DFT results

monoclinic YRhBi2 (No. 12), Ag dopant on a Rh site (Ag_Rh), 1 of 8 replaced | r2SCAN+SOC (remark: doubtful: it includes the strain energy of another functional's geometry) | substitution energy 0.60 eV
orthorhombic V5Cu(010) surface (No. 65), thickness t = 18.0 Å | BEEF-vdW | density of states within about 0.2 eV of the Fermi level 1.439 states/eV per atom
CrAlSe3 (Cmc21) | HSE12s | magnetic moment 0.60 μB/atom
tetragonal Hf5Zn (No. 123), neutral missing Zn atom (v_Zn), 24-site supercell, μ_Zn at the Zn-rich limit | SevenNet-0 (machine-learned potential) | formation energy 1.43 eV
trigonal Zr6CoAs2 (No. 157), neutral Zr self-interstitial (Zr_i), 27 atoms per supercell | r2SCAN+rVV10 | density of states within about 0.4 eV of the Fermi level 0.779 states/eV per atom
monoclinic HfTi4C2N3 (No. 12), neutral antisite N on the C sublattice (N_C), 30 atoms per supercell | GGA-PBEsol | density of states within about 0.4 eV of the Fermi level 0.340 states/eV per atom
cubic Ni (No. 225), substitutional Hf dopant (Hf_Ni), 1 of 27 replaced | LDA (remark: doubtful) | net spin moment of the cell 12.04 μB
Sc2Zr2Ti3MnP4 (Cmm2) | GGA-PBEsol | magnetic moment 0.06 μB/atom
monoclinic In2GaP2As (No. 8) | SCAN+rVV10 | electron effective mass 0.05 m_e
orthorhombic Ni5In(100) surface (No. 65), thickness t = 7.3 Å | HSE | calculated band gap 0.00 eV
rhombohedral NbMo6(0001) surface (No. 166), thickness t = 6.4 Å | GGA-PBEsol | density of states within about 0.2 eV of the Fermi level 0.986 states/eV per atom
Ba2CdB2O6 (C2/m), (100) surface, 4.2 Å film | vdW-DF-cx | ionization potential 3.88 eV
LaScNiP2 (P63mc), (10-10) surface, 13.8 Å film | HISS+SOC | calculated band gap 0.00 eV
tetragonal WPtNi (No. 107) | MACE-MPA-0 (machine-learned potential) | shear modulus (Hill average) 91.23 GPa | Young's modulus (Hill average) 243.3 GPa | elastic constant C11 408.6 GPa | elastic constant C12 173.8 GPa | elastic constant C13 192.9 GPa | elastic constant C33 282.0 GPa
rhombohedral SrZn2In (No. 160) | r²SCAN | density of states within about 0.2 eV of the Fermi level 0.407 states/eV per atom | mean Fermi velocity 6.798 10⁵ m/s
Zr3RuRh2 (P-3m1), (10-10) surface, 15.9 Å film | HSE | calculated band gap 0.00 eV
tetragonal Zn3Al (No. 139) | r²SCAN | density of states within about 0.4 eV of the Fermi level 0.305 states/eV per atom
monoclinic ordered Sn0.5Ge0.5Si2N4 (No. 6), Al dopant on a Si site (Al_Si) (site 3 of 4), 1 of 8 replaced | GGA-PBEsol (remark: doubtful: the moment doesn't fit the electron count, so bands are partly filled on this k-mesh) | net spin moment of the cell 0.666 μB | largest spin moment on one atom 0.149 μB
orthorhombic Ta3Al(001) surface (No. 63), thickness t = 7.0 Å | GGA-PBEsol | density of states within about 0.2 eV of the Fermi level 1.001 states/eV per atom
tetragonal Cs2KZrOF5 (No. 107), neutral H interstitial (H_i), 30 atoms per supercell | r²SCAN | largest shift of a host atom 0.516 Å
monoclinic SrCuNiF6 (No. 5) | HISS | largest spin moment on one atom 1.810 μB
orthorhombic Pt5PdCo4Ni2 (No. 44) | PET-OMat-S (machine-learned potential) | bulk modulus 171 GPa
Ru2CoAl3 (P4/nmm), neutral C interstitial, 24-atom cell | HSE | density of states within about 0.4 eV of the Fermi level 0.218 states/eV per atom
CaCu2O3 (Pmmn) | GGA-PBEsol | formation energy -1.44 eV/atom